DFT results

[optB88-vdW//rev-vdW-DF2] decomposition of HI* to H* and I* on the (10-12) surface of TaSi2, Si-terminated and precovered with 6.5 I per nm², lateral cell area: 1.53 nm² (remark: the same calculation in rev-vdW-DF2 missed its lab check on clean surfaces' barriers; the surface itself rearranges; an adsorbed state may be short-lived; the barrier may be too high, as the path starts above the reactants' lowest state; the layer rearranges into a higher form than its reference, and a lower one may exist; the search may have missed a lower arrangement of the layer): activation barrier relative to the adsorbed reactant = 1.12 eV
[rev-vdW-DF2] OH* on Mo3Si(110) (Si-terminated) with 17.7 O per nm² pre-adsorbed, lateral cell area: 1.35 nm² (remark: the surface itself rearranges; the layer rearranges into a lower form than its reference; the layer has a lower arrangement that the search missed; may include a further rebuilding of the surface): q_ads (Bader) = -0.78 e, adsorption-induced work function change = -0.43 eV, highest harmonic wavenumber of the adsorbate = 3752 cm⁻¹
[r2SCAN+rVV10] a 3-atom Sb cluster on bare GaAs(110), lowest form found, unreacted with the surface (remark: this method missed its lab check): Eb/n relative to isolated adatoms (positive = attractive) = 0.62 eV, dissociation energy for loss of one atom as an isolated adatom = 1.01 eV, binding energy per atom relative to free atoms (positive = bound) = 2.53 eV
[rev-vdW-DF2] clean Ru(0001) surface, band of the bend of CH bonded to two C, Pt and Ru (mixed with the C-C stretch of CH bonded to two C, Pt and Ru; the 2nd highest in wavenumber of 8 such; 2 modes per cell) at the reacting site after the step Pt(MeCp)Me3 → C9H15Pt* + H* (Pt(MeCp)Me3 dissociates at a C-H bond of the ring's methyl), A_cell = 1.0 nm² (remark: such values missed their lab check in r2SCAN+rVV10; the product may have lower forms): harmonic freq. (intensity-weighted avg.) = 1279 cm⁻¹
[r2SCAN+rVV10] α-cristobalite SiO2(101) with 4.9 Q³ silanols/nm², C atom (in a molecule with no bond to the surface; bonded to O and Co; one of 6 alike) of intact adsorbed dicobalt hexacarbonyl tert-butylacetylene, surface coverage 0.61 nm⁻²: carbon–oxygen bond length = 1.14 Å, carbon–cobalt bond length = 1.79 Å, z − z(top heavy atom of the adsorbate-free surface) = 1.9 Å
[HISS] Si (elemental silicon), Ga–In complex (Ga_{Si}–In_{Si}), total magnetic moment 0 μB for q = 0 and 1 μB for q = -1 (remark: such barriers missed their lab check, and real ones can be far lower): Eb (Marcus), electron capture, q = 0 = 0.11 eV, Marcus hole-capture barrier, q = -1 = 0.26 eV
[HSE06] O_i near the SiO2/GaN(1-100) interface, 5.4 Å into the GaN from interface 1, bonded to 4 Ga at charge +2, bonded to 1 Ga + 1 N at charge 0 (remark: one site in one model): total spin magnetization in charge state 0 = 0.00 μB, length of the shortest bond formed by the O atom, with N, charge state 0 = 1.448 Å, IAO charge of the O atom, charge state 0 = -0.53 e
[rev-vdW-DF2] the reaction N2O* → NO* + N* on Mo(110) precovered with 2.9 (CH3)3CN per nm², 1.75 nm² cell: N–N distance at the transition state (breaking bond) = 1.59 Å, imaginary frequency of the transition state (magnitude, rigid slab) = 205 cm⁻¹, net Bader charge of the adsorbate at the transition state = -1.55 e, zero-point energy correction to the forward activation energy = -0.03 eV
[r2SCAN+rVV10] adsorbate-free β-Ga2O3(010), reaction GaCl3* + PEt3(g) → GaCl3(PEt3)* at a top Ga atom (originally bonded to 3 O), A = 1.37 nm² per surface cell (remark: not checked against measurements; a state may be metastable; the surface is metastable, as it has a lower form): ligand-uptake reaction energy = -1.25 eV
[transition-state theory on r2SCAN+rVV10] single Os adatom on clean α-Al2O3(0001) (remark: this method missed its lab check on barriers; the search for paths was incomplete): hopping rate per path in the easiest direction at 25 °C = 110000 s⁻¹, hopping rate per path in the easiest direction at 100 °C = 3.3e+06 s⁻¹, hopping rate per path in the easiest direction at 250 °C = 1.7e+08 s⁻¹, hopping rate per path in the easiest direction at 400 °C = 1.5e+09 s⁻¹
[r2SCAN on PBEsol geometries] Cu (copper) in Fm-3m, randomly placed In atoms on Cu sites, N_defects/N_sites = 5.8/100: DOS at EF = 0.27 states/(eV atom)
[r2SCAN-D4/SMD//B3LYP-D4] aqueous cleavage of the Ge-O bond of Ge(OH)3-OSiH3 (a cluster model of SiGe's oxide) by oxalic acid, 3 extra explicit H2O, [etchant] = 1 M, associative pathway (remark: this method missed its lab check; in ωB97M-V/SMD it lies below a neighboring minimum, so is no barrier from that side): TS4 Gibbs energy ΔG referenced to the separate reactants at 25 °C (transfer of hydrogen) = -5.3 kJ/mol, ΔG(TS6) vs. separated reactants, H transfer, T = 25 °C = 18.4 kJ/mol
[r2SCAN molecular dynamics] hydrogen-terminated germanium (100) in the 2×1 reconstruction (one H at each end of every dimer), recoil ejection of H from the surface, 3.311 eV H recoil perpendicular to and away from the surface, outermost site, 1 H–Ge surface bond, cell area 1.28 nm², 0 K, one run: sphere-integrated magnetic moment on the H after 2.26 fs = 0.00 μB, sphere-integrated magnetic moment on the H after 5.24 fs = 0.00 μB, sphere-integrated magnetic moment on the H after 9.65 fs = 0.32 μB, sphere-integrated magnetic moment on the H after 15.81 fs = 0.36 μB
[r2SCAN ΔSCF on r2SCAN+rVV10 geometries] clean 4H-SiC (11-20), F atom (bonded to Si of the surface) of reacted HF (split into F (on Si) and H (on C)), surface coverage 0.93 nm⁻² (remark: not checked against measurements; other products may be lower): F 1s core-level shift (CLS) from the line of F bound to H in gas-phase HF = -3.70 eV, initial-state contribution to the F 1s core-level shift relative to F bonded to H in gas-phase HF = -0.24 eV, final-state term of ΔBE(F 1s) vs. gas-phase HF (reference F bonded to H) = -3.46 eV
[LDA + Kubo-Greenwood on PBEsol geometries] CoSi2 (cobalt disilicide) in Fm-3m, randomly placed F atoms on Co sites, 17% of Co sites, equivalent to 5.8 per 100 total lattice sites, no thermal vibrations, isotropic average (remark: many defects may have changed form on relaxing; not fully relaxed): electrical resistivity in the T → 0 limit = 175 micro-ohm cm, specific residual resistivity of the defects ρ0/c = 30 μΩ cm per % of sites
[r2SCAN+rVV10] wurtzite ZnS doped with 16.7% Cd on the cation sites, fully relaxed Zn40Cd8S48 supercell, one special quasi-random structure: average volume per cation = 40.44 Å^3, axial ratio c/a = 1.639, average internal parameter u = 0.3745
[HSE06 on r2SCAN geometries] AlN (aluminium nitride) in P63mc, recoiling Al atom, wurtzite (B4), 4-fold coordinated by N, 192-atom box at 0 K, initial momentum tilted about 3° from [10-10] and 59° from the bond vector toward a neighbor, with the N atom 3.6 Å ahead lying 0.5 Å off the recoil axis, one simulation with 97.2 eV transferred to the struck atom (remark: not checked against measurements): stored energy of the relaxed damage = 11.37 eV
[r2SCAN+rVV10] fluorinated silicate glass (SiOF) containing 7 at.% F (Si36F8O68 cell), reaction Si-O + HBr → Si-Br + H-O of one molecule with one Si-O bond, in the activated complex for reaction at Si in 4-fold O coordination, cleaving a typical 1.62 Å bond to O that links 2 Si at an angle of 142° (remark: the glass is a bond-switching model; the highest of 2 saddles): attacked-Si Bader charge = 3.24 e, net Bader charge on the departing O = -1.55 e, QTAIM charge of the molecule's Br atom = -0.57 e, Bader charge of the transferred hydrogen = 0.56 e
[LAK ΔSCF on r2SCAN geometries] amorphous Ga-Zn oxide (Ga:Zn = 1:1), O atom (neighbours Ga at 1.91 Å (which has 5 O), Zn at 2.01 Å (5 O), Zn at 2.06 Å (4 O), Zn at 2.07 Å (4 O); 2.72 Å from the defect) at an O vacancy (charge 0; the missing O was bonded to 2 Ga and 1 Zn; nearest metals Ga at 1.5 Å, Ga at 1.6 Å, Zn at 2.3 Å, Zn at 3.3 Å and Ga at 3.6 Å) (remark: not checked against measurements; a learned potential made the glass): core-electron binding energy shift ΔCEBE of O 1s from the O mean in the defect-free film = -0.47 eV
[r2SCAN ΔSCF on r2SCAN+rVV10 geometries] pristine In0.5Ga0.5As(110), surface In atom (bonded to 3 As, and to F of the adsorbate; 0.4 Å below the adsorbate-free surface's top heavy atom) beside reacted NF3 (split into F2N (on As) and F (on Ga and In)), surface coverage 0.69 nm⁻² (remark: its lab check passed, but had no case like this; the alloy is an ordered stand-in; other products may be lower): indium 3d5/2 core-electron binding energy shift (ΔCEBE) from the same level in the substrate = 0.33 eV, initial-state contribution to the substrate-referenced indium 3d5/2 binding-energy shift = 0.04 eV, final-state contribution to the In 3d5/2 core-level shift relative to the substrate peak = 0.29 eV
[transition-state theory with Eckart tunneling on ωB97M-V//ωB97X-D3(BJ)] gas-phase protolysis Pt(CH3)CpI2 + HI → PtCpI3 + CH4 (remark: this method missed its lab check on rates): log₁₀ of the rate coefficient in cm³ molecule⁻¹ s⁻¹ at 100 °C in the high-pressure limit = -33.9, log₁₀ of the rate coefficient in cm³ molecule⁻¹ s⁻¹ at 200 °C in the high-pressure limit = -29.7, log₁₀ of the rate coefficient in cm³ molecule⁻¹ s⁻¹ at 300 °C in the high-pressure limit = -26.9, log₁₀ of the rate coefficient in cm³ molecule⁻¹ s⁻¹ at 400 °C in the high-pressure limit = -24.9
[r2SCAN+rVV10] ferroelectric o-phase (Pca21) Hf0.5Zr0.5O2 (001) layer between two grounded V (110) contacts, 8 cation planes thick, ordered alloy, bcc V strained to fit the film, abrupt single-domain model, polarization counted from cubic fluorite, polarized from bottom to top, with one O moved from the film's outermost layer into the electrode at the top interface, one per 79 Å², neutral cell, planes counted from the interface that the polarization points away from (remark: not checked against measurements): mean Bader charge per cation in cation plane 1 = 2.35 e, mean Bader charge per cation in cation plane 2 = 2.67 e, mean Bader charge per cation in cation plane 3 = 2.67 e, mean Bader charge per cation in cation plane 4 = 2.67 e, mean Bader charge per cation in cation plane 5 = 2.67 e, mean Bader charge per cation in cation plane 6 = 2.67 e
[r2SCAN+rVV10] hydroxylated monoclinic HfO2(001), with 7.6 bridging OH per nm², surface Hf atom (bonded to 6 O; 1.5 Å below the adsorbate-free surface's top heavy atom) beside the adsorbed product of the step O-H* + (O)2HfCl2* → (O)3HfCl* + HCl (earlier: HfCl4 binds at O-H and loses Cl as HCl, then the grafted group loses Cl as HCl to another O-H), coverage 0.95 per nm² (remark: the product may have lower forms): minimum bond distance r_min(Hf–O) = 2.01 Å, largest bonded Hf–O distance = 2.30 Å
[r2SCAN] amorphous In-Ga oxide (In:Ga = 1:1), Ga atom (bonded to 4 O at 1.86 to 1.89 Å) (the higher in coupling of 2 such), defect-free, quenched sample 5 (remark: such values missed their lab check; a learned potential made the glass): C_Q(⁷¹Ga) = -11.0 MHz, quadrupolar asymmetry parameter ηQ = 0.88